First-principles data

r2SCAN with HSE06 band edges run on ordered In0.25Al0.75P (P-43m, cubic), Ga_Al center, ordered alloy, chemical potentials referenced to the elemental phases (remark: not checked against measurements) finished: midgap formation energy = 0.49 eV, q minimizing the formation energy E_f(q) at E_F = E_g/2 above the VBM = 0.00 e
r2SCAN on r2SCAN+rVV10 geometries run on half-monolayer (2×1) phase of O in triply coordinated sites on W(110), N atom (in C6H18N3Ti; bonded to 2 C and Ti, and to W of the surface) of the adsorbed product of the step Ti(NMe2)4 → Ti(NMe2)3* + NMe2*, coverage 0.88 × 10¹⁴ cm⁻² (remark: the product may have lower forms) finished: Q_Bader of N (ground state) = -1.24 e, N Bader charge (core-hole state, incl. hole charge) = -1.20 e, Bader electrons gained by the adsorbate upon core-hole creation (overestimates the charge transfer) = 0.55
ωB97X-D3(BJ) run on gaseous Sn(OEt)4⁺, doublet, rearranged, cation of: tetraethoxotin finished: closest Sn-O distance = 1.901 Å
ωB97M-V//ωB97X-D3(BJ) run on intermediate of the gas-phase ligand exchange TaH3Cp2 + AlH3 → TaH4Cp + AlH2Cp, spin multiplicity 1, containing both the breaking and the forming bonds (remark: not checked against measurements) finished: H_rel (298 K, separated reactants as zero) = -2.0 kJ mol⁻¹
r2SCAN+rVV10 run on amorphous In2O3, reaction In-O + CH3OH → In-OCH3 + H-O of one molecule with one In-O bond, at one 2.16 Å bond picked as typical, with the attacked In bonded to 6 O, and the leaving O to 4 In at angles of 100°, 110° and 127° to the bond (remark: a learned potential made the glass; other bonds change too; the molecule falls apart with no barrier; includes a lasting rearrangement of the glass) finished: ΔZPE of reaction (vs. free molecule + bare glass) = 0.14 eV
DFT (r2SCAN) run on Cr at the Σ7 (321)[-111] symmetric tilt grain boundary in bcc Mo, substitutional at the most compressed Mo site, one solute per 0.93 nm² (remark: this method missed its lab check) finished: segregation energy from substitutional solution in bulk molybdenum (negative when the solute is bound) = -0.54 eV
ωB97X-D3(BJ) run on reactant-side complex (gas-phase silylation, MoI4 + SiHCl3 → Mo(SiCl3)I3 + HI), S = 1 finished: scissile Mo–I bond distance = 2.53 Å, Mo-I MBO (bond broken on reaction) = 1.27, scissile H–Si bond distance = 1.46 Å, H-Si MBO (bond broken on reaction) = 0.93, Mo-Si bond distance (bond that forms during the reaction) = 4.51 Å, MBO of the Mo–Si bond that forms in the reaction = 0.00
r2SCAN+rVV10 run on diamond(111), with one H on each top C atom, after replacing 9.1 H per nm² by Cl, 0.88 nm² surface cell finished: back bonds broken per computational cell = 0